Computed values

[r²SCAN+rVV10] hexagonal Ti₂AlC(0001) on a tetragonal Zr₃Ge(110) substrate: work of separation = 3.59 J/m², minimum distance across the interface d_min = 2.75 Å, V_CPD = 0.60 eV
[r²SCAN+rVV10] P42/mnm CoF2(100) on Pbcn AlTaO4(010): work of separation = 1.68 J/m², minimum distance across the interface d_min = 1.78 Å, dipole potential step across the interface = 0.47 eV